Compound	Case	Method	Remark	Result
Si(100)-(2×1) with one NH2 and one H coadsorbed on each dimer in a non-alternating arrangement along the row	Ta atom (bonded to 5 Cl, and to N of the surface) of intact adsorbed TaCl5, coverage 0.85 × 10¹⁴ cm⁻²	PBEsol ΔSCF on r²SCAN+rVV10 geometries	not checked against measurements; less sure, as electrons probably drifted into a level that the hole pulls down; less sure for a transition metal in a compound	ΔE_B(Ta 4f7/2) relative to Ta bound to 5 Cl in TaCl5(g) -3.31 eV
bare cubic TaN(100), distorted	surface Ta atom (bonded to 5 N, and to Si of the adsorbate; 0.5 Å below the adsorbate-free surface's top heavy atom) beside reacted SiI4 (split into I2Si (on Ta) and 2 × I (on Ta)), coverage 0.65 per nm²	PBEsol ΔSCF on r²SCAN+rVV10 geometries	its lab check passed, but had no case like this; the thin slab distorts; the surface is metastable, as it has a lower form; the slab is probably too thin, so it may be 0.4 eV off; other products may be lower	E_B(Ta 4f7/2) − E_B(substrate Ta 4f7/2) -0.49 eV